Computed values

formula & case & theory & ¹⁷O Fermi contact term [MHz] & axial component of the ¹⁷O hyperfine tensor, (A∥ − A_iso)/2 [MHz] & ¹⁷O NQCC [MHz] & spin density integrated over the atom's Voronoi cell [electrons] \\
\hline
m-HfO₂ & (Sn_Hf + W_Hf) complex, charge +1, spin 1/2, about C1 symmetry, nucleus: O with 1 W at 2.01 Å and 2 Hf at 2.17 to 2.24 Å, 2.01 Å from the atom with the most spin & PBEsol on HSE06 geometries & 1.62 & -6.08 & -2.73 & 0.047 \\